Calculated properties

| Formula | Space group | Theory | Computed Eg [eV] |
|---|---|---|---|
| BiSe2 | C2/m | hybrid DFT (HSE06) | 1.17 |